Computed values

Compound, Space group, System, Functional, Remark, Result
the reaction Rh(EtCp)(CO)2* + O* → Rh(cyclo[C(CHCH3)CHCHCHCH])(CO)2* + OH* on Rh(111) precovered with 7.6 O per nm², -, 1.57 nm² cell, rev-vdW-DF2, "the layer has a lower arrangement that the search missed; the layer rearranges into a higher form than its reference, and a lower one may exist; the search may have missed a lower arrangement of the layer", "breaking C-H bond distance at the TS 1.40 angstrom; d(H–O) at the transition state for the incipient bond 1.17 angstrom; imaginary frequency of the transition state (magnitude, rigid slab) 1097 cm⁻¹; q_Bader(ads) at the TS -0.27 e; zero-point energy correction to the forward activation energy -0.18 eV"
amorphous In-Ga-Zn oxide (In:Ga:Zn = 2:3:1), -, "O atom (bonded to 2 In and 1 Ga; 3.16 Å from the defect) at an O vacancy (charge 0; the missing O was bonded to 1 In, 2 Ga and 1 Zn; nearest metals In at 1.6 Å, Ga at 1.7 Å, Ga at 2.3 Å, Zn at 2.8 Å and Ga at 3.4 Å)", LAK on r2SCAN geometries, such values missed their lab check; a learned potential made the glass, C_Q (e²qQ/h) of ¹⁷O 4.26 MHz
CuAl2, I4/mcm, "randomly placed Ag atoms on Al sites, 2.9 per 100 lattice sites, or 4% of the Al sites", DFT-PBEsol, -, "electronic density of states at the Fermi energy, N(EF) 0.35 states/(eV atom)"
Si vacancy near the interface of ZrO₂/SiO₂ on (001)-oriented Si, -, "at a depth of 1.7 Å in the Si from interface 1, between its upper (001) surface and SiO₂, site bound to 4 Si", DFT-HSE06, one site in one model; the defect moves or rebonds away from this site, "net spin polarization N↑ − N↓ in charge state +2 0.00 μ_B; shortest distance between Si atoms on opposite sides of the vacancy, charge state +2 3.00 angstrom"
amorphous ternary oxide containing indium and zinc in a mole ratio of 1 to 2, -, "O atom (neighbours Zn at 1.94 Å (which has 4 O), Zn at 1.96 Å (3 O), In at 2.26 Å (5 O), In at 2.32 Å (6 O); 2.61 Å from the defect) at an O vacancy holding one H (charge +1; as H on metal; the missing O was bonded to 4 Zn; nearest metals Zn at 1.9 Å, Zn at 1.9 Å, Zn at 2.0 Å, Zn at 2.5 Å and Zn at 3.5 Å)", HSE06 ΔSCF on r2SCAN geometries, "not checked against measurements; a learned potential made the glass; without the cell's charged background, about 0.2 eV higher per unit of positive charge", "EB(O 1s) − ⟨EB(O 1s, defect-free film)⟩ 0.20 eV"
perovskite BaZrO₃ supercell of 8 formula units with 1 Zr replaced by Mg and another 1 by W, -, "lowest-energy arrangement identified, zero stress, space group C2/m", DFT-PBEsol, not checked against measurements, "ω_min of the optical phonons at Γ (40-atom cell, nonanalytic term excluded) 41 cm⁻¹; highest optical phonon frequency at q = 0 (40-atom cell, no non-analytical correction) 809 cm⁻¹"
Ga atom dissolved interstitially in amorphous LaAlO₃, -, "charge state +3, averaged over cells", r2SCAN+rVV10 on r2SCAN geometries, "not checked against measurements; a learned potential made the glass; a lower path may be missing; the glass settles at the lowest site, which raises the barrier", barrier for 10 Å migration out of its deepest site 3.40 eV
isolated Co adatom at the B-type step (triangular microfacet) on Ni(111), -, -, RPBE, "the adatom is metastable, as it's lower once it enters or rearranges the surface", "shortest distance to an Ni atom at the bottom of the step 2.34 angstrom; Bader atomic charge at the step foot 0.17 e; Hirshfeld spin moment, absolute value, at the step's foot 2.12 μ_B"
α-cristobalite SiO₂(101) surface with 4.9 single silanol groups per nm², -, "band of the symmetric N-C stretch of CH3 bonded to N (3 modes per cell) at the reacting site after the step La-O-H* + Hf(NMe2)4 → La-O-Hf(NMe2)3* + HNMe2 (earlier: LaCp3 binds at O-H and loses Cp as CpH, then H2O replaces the grafted group's Cp with OH, releasing CpH (twice)), computational cell 1.6 nm² in area", DFT-PBEsol, "not checked against measurements; another conformer than in r2SCAN+rVV10; other bonds also changed, which the equation doesn't show; the product may have lower forms; rough, from few k-points", in-plane infrared intensity Ix + Iy per cell 410 km/mol
sinoite (Si₂N₂O), -, "O-on-N antisite defect (ON), net spin moment: 0 μB for charge -1, 1 μB for charge -2, metastable defect configuration for charge -1", HISS + one-dimensional multiphonon theory with HSE06 coupling, "one charge is never the lowest (negative U); such values missed their lab check badly, and real capture can be far faster", "direct multiphonon-emission cross section for conduction-band electron capture at 300 K, q = -1 5.3e-22 cm²"
clean Si(001)-2×1 with rebonded SB steps, -, "reaction NH3(g) → NH2* + H* (dissociative adsorption) at the two atoms of the upper terrace's last dimer (bare Si and bare Si), 4.73 nm² cell", rev-vdW-DF2//r2SCAN+rVV10, "r2SCAN+rVV10 missed its lab check on barriers; the steps were kept buckled, though a level form with spins is lower in some methods", energy barrier measured from the adsorbed state 1.03 eV; energy of the transition state above the separated reactants -0.40 eV; reverse reaction barrier 1.58 eV
Zr atom dissolved interstitially in amorphous TiN, -, "seeded in the largest open-volume sites and relaxed, site-averaged", RPBE on r2SCAN geometries, "not checked against measurements; a learned potential made the glass; an estimate, as the glass settled further at some sites", insertion energy relative to bulk Zr -0.90 eV
a-SiO₂/SnO₂(101) (rutile) stack, -, Si atom (bonded to 4 O at 1.60 to 1.61 Å; 5.2 Å into the amorphous SiO2 from the interface) in a stack, r2SCAN ΔSCF on HSE06 geometries, atoms' shifts narrowly missed their lab check; one small model of the interface; the frozen core made Si's shifts 12% too large in test molecules, core-level shift (CLS) of Si 2p from its mean binding energy at interior sites of the amorphous SiO₂ -0.11 eV
α-Ge, -, "Ga–H complex (Ga_Ge–Hᵢ), at the measured lattice, charge 0, Cs but nearly C3v symmetry", DFT-PBEsol, -, H-Ge bond distance at the defect in the 64-site cell with one k-point 1.609 angstrom
4H-SiC, -, "Pt interstitial defect (Ptᵢ), 4H, charge q = 0, isotropic average", PBEsol (partly with r2SCAN force constants) + T-matrix and Boltzmann transport, "the same calculation in r2SCAN missed its lab check; from a small supercell, whose images affect the defect strongly", critical defect concentration for a 10% drop in κL at 300 K 8.3e+17 cm^-3; critical defect concentration for a 50% drop in κL at 300 K 1.5e+19 cm^-3
GaN, P6₃mc, "Be replacing Ga at an edge-type threading dislocation with an a-type Burgers vector, Burgers vector 1/3⟨11-20⟩, line along [0001], glide plane (1-100), core structure: 8 ring, one defect per 10.4 Å of line", dielectric-dependent r2SCAN hybrid on r2SCAN geometries, the same calculation in r2SCAN missed its lab check in Si, "defect–dislocation interaction energy at defect charge q = -1, with attraction counted as positive 1.91 eV"